Simulation summary

InGaZnO4 (amorphous, low density, 5.53 g/cm³), Ga atom (bonded to 5 O; 3.72 Å from the defect) at an O vacancy (charge 0; the missing O was bonded to 1 In and 2 Ga; nearest metals Ga at 1.6 Å, In at 1.7 Å, Ga at 2.5 Å, Zn at 3.0 Å and Ga at 3.5 Å) by r²SCAN (remark: not checked against measurements; a learned potential made the glass; with the core hole its sign may differ) => Ga 1s BE shift (initial state only) vs. mean Ga BE of the defect-free film 0.35 eV, initial-state contribution to the Ga 1s binding energy shift, referenced to the same atom with no defect present -0.08 eV